DFT results

Ag2Ga2S3Te [C2] (-1.5% biaxial strain in the (010) plane) was studied in AM05, where its volume equals 22.8 Å³/atom.
monoclinic Cu2CdSiS2Te2 [C2, monoclinic] (+2% [001] uniaxial strain) was studied in DFT-LDA, where its volume equals 22.4 Å³/atom.
Within DFT (PBEsol), trigonal ordered ZnS0.25Se0.75 [P3m1, trigonal] ((0001) plane strained biaxially by -1.5%) is found to have a volume of 21.1 Å³/atom.
monoclinic VMoSi4 [C2/m, monoclinic] was studied in HSE06 hybrid DFT, where its volume equals 12.9 Å³/atom.
Within DFT (PBEsol), Sr3InO [Pm-3m] is found to have a volume of 27.2 Å³/atom.
orthorhombic Ta2WSi6 [C222, orthorhombic] was studied in HSE06 hybrid DFT, where its volume equals 14.0 Å³/atom.
triclinic La3AuS6 [P-1, triclinic] was studied in PET-OMat-S (machine-learned potential), where its volume equals 26.2 Å³/atom.
Within rev-vdW-DF2+U, cubic ZnTa2N4 [Fd-3m, cubic] is found to have a volume of 11.9 Å³/atom.